| Compound | Symmetry | Theory | Result |
|---|---|---|---|
| CsAgAu2S2 | C2/m | HSE06 | calculated minimum vertical gap between the valence and conduction bands 2.69 eV |
| MnNaCl4 | P21/c | r2SCAN+U | ΔHf -1.51 eV atom⁻¹ |
| tetragonal lithium indate | - | r2SCAN | mass per unit volume 5.85 g/cm3 |
| FeMn2Nb3B3 | Cmcm | r2SCAN | maximum local magnetic moment 3.79 Bohr magnetons; energy gain of the FM state over the most stable alternative spin configuration -194.3 meV per magnetic atom |